Simulation summary

- NaSc3Br8 (Cmc21): r2SCAN+rVV10 magnetic moment 0.0 Bohr magnetons per atom
- C14H20CoSi2 (P2_1): r2SCAN+rVV10 magnetic moment 0.0 Bohr magnetons per atom